DFT results

- Mg-Ge co-doped wurtzite AlN with 12.5% Mg and 12.5% Ge on the cation sites, stress-free, one quasi-random Al36Mg6Ge6N48 cell: PBEsol (remark: the same calculation in r2SCAN+rVV10 missed its lab check) electromechanical coupling coefficient k_t² 6.9 %
- bare GaN(10-10), O atom (in Cl2MoO2; bonded to Mo, and to Ga of the surface) of reacted MoO2Cl2 (split into ClMoO2 (on Ga and N) and Cl (on Ga)), coverage 1.01 per nm²: PBEsol ΔSCF on r2SCAN+rVV10 geometries (remark: its lab check passed, but had no case like this; other products may be lower; less sure, as electrons probably drifted into a level that the hole pulls down) O 1s binding energy (referenced to the vacuum level of the adsorbate-free surface, calibrated to one measured line) 536.26 eV